{"compound": "Zn₃Al₂Si₃N₈", "space_group": "No. 6", "method": "r2SCAN meta-GGA", "DOS near E_F (about ±0.4 eV) [states/eV per atom]": 0.104}
{"compound": "Rh4InSe8", "space_group": "F-43m", "system": "I substituting for Se (3-fold site), 12.5% I", "method": "r2SCAN meta-GGA", "DOS near E_F (about ±0.4 eV) [states/eV per atom]": 0.220}
{"compound": "MgLaRu₂Ge₂", "space_group": "No. 99", "method": "HSE06 hybrid DFT", "DOS near E_F (about ±0.4 eV) [states/eV per atom]": 0.308}
{"compound": "A15 Cr₃Pt", "method": "r2SCAN meta-GGA", "DOS near E_F (about ±0.4 eV) [states/eV per atom]": 1.321}
{"compound": "MgIn₂", "space_group": "No. 139", "system": "neutral magnesium-on-indium antisite defect (Mg(In)), 27 atoms per supercell", "method": "DFT-LDA", "DOS near E_F (about ±0.4 eV) [states/eV per atom]": 0.424}
{"compound": "Ca5Ag", "space_group": "C2/m", "system": "neutral Ag vacancy, 36-atom cell", "method": "HISS", "DOS near E_F (about ±0.4 eV) [states/eV per atom]": 0.804}
{"compound": "Fe₃Co₄Pt", "space_group": "No. 139", "system": "neutral cobalt-on-iron antisite defect (Co(Fe)) (14-fold site), 32 atoms per supercell", "method": "HSE06 hybrid DFT", "DOS near E_F (about ±0.4 eV) [states/eV per atom]": 0.360, "degree of spin polarisation around E_F [%]": -39.39, "total spin moment m_s of the cell [μ_B]": 67.75, "highest spin magnetic moment among all atomic sites [μ_B]": 3.420}
{"compound": "Mg₂TiPd₉", "space_group": "No. 123", "system": "scandium at the titanium position (Sc(Ti)), sublattice concentration 1/4", "method": "r²SCAN+SOC", "DOS near E_F (about ±0.4 eV) [states/eV per atom]": 0.798}
{"compound": "WOs₂Sn", "space_group": "No. 123", "method": "DFT (PBEsol)", "DOS near E_F (about ±0.4 eV) [states/eV per atom]": 0.718}
{"compound": "Sc₄Hf₃ZrN₈", "space_group": "No. 166", "system": "carbon at the nitrogen position (C(N)) (next to 2 Hf, 3 Sc and 1 Zr), sublattice concentration 1/16", "method": "HSE06 hybrid DFT", "DOS near E_F (about ±0.4 eV) [states/eV per atom]": 0.179}
{"compound": "Mo₃Pd₁₃", "space_group": "No. 38", "system": "copper at the palladium position (Cu(Pd)) (site 1 of 7), sublattice concentration 1/26", "method": "HSE06 hybrid DFT", "DOS near E_F (about ±0.4 eV) [states/eV per atom]": 0.561}
{"compound": "Ti₆Rh₇Al₁₆", "space_group": "No. 225", "system": "neutral vacant titanium site (Va(Ti)), 29 atoms per supercell", "method": "DFT-LDA", "DOS near E_F (about ±0.4 eV) [states/eV per atom]": 0.632}
{"compound": "Nb4ZnSnC2", "space_group": "P-6m2", "system": "neutral C vacancy, 32-atom cell", "method": "r2SCAN meta-GGA", "DOS near E_F (about ±0.4 eV) [states/eV per atom]": 0.547}
{"compound": "Ta₂CrRu₃", "space_group": "No. 166", "method": "DFT-LDA", "DOS near E_F (about ±0.4 eV) [states/eV per atom]": 1.025}
{"compound": "ZrPdSi", "space_group": "P31m", "method": "HSEsol", "DOS near E_F (about ±0.4 eV) [states/eV per atom]": 0.342}
{"compound": "TiV₃In₂C₂", "space_group": "No. 156", "method": "DFT-LDA", "DOS near E_F (about ±0.4 eV) [states/eV per atom]": 0.627}